[HSE06] zinc blende ZnSe (F-43m, cubic), Fe atom occupying a Zn lattice site, in its lowest form at each charge (remark: a doubtful electronic state; not checked against measurements): change in defect formation energy at -1.5% volumetric strain under hydrostatic deformation, charge state 0 = 11 meV, change in defect formation energy at +1.5% volumetric strain under hydrostatic deformation, charge state 0 = -11 meV, change in defect formation energy at -2% biaxial strain in the (001) plane for charge state 0 = -5 meV, change in defect formation energy at -1% strain under uniaxial stress along [110], charge state 0 = -1 meV, change in defect formation energy at +1% strain under uniaxial stress along [110], charge state 0 = 0 meV
[HSE06] 2H-AlN, Si atom occupying an Al lattice site complexed with a S atom occupying a N lattice site, in its lowest form at each charge (remark: not checked against measurements): change in defect formation energy at -1.5% volumetric strain under hydrostatic deformation, charge state 0 = 265 meV, change in defect formation energy at +1.5% volumetric strain under hydrostatic deformation, charge state 0 = -260 meV, change in defect formation energy at -2% biaxial strain in the (001) plane for charge state 0 = 398 meV, change in defect formation energy at +2% biaxial strain in the (001) plane for charge state 0 = -428 meV, formation energy at -1% strain under [100] uniaxial stress relative to the unstrained crystal, charge state 0, energetically most favourable orientation = 32 meV, formation energy at +1% strain under [100] uniaxial stress relative to the unstrained crystal, charge state 0, energetically most favourable orientation = -95 meV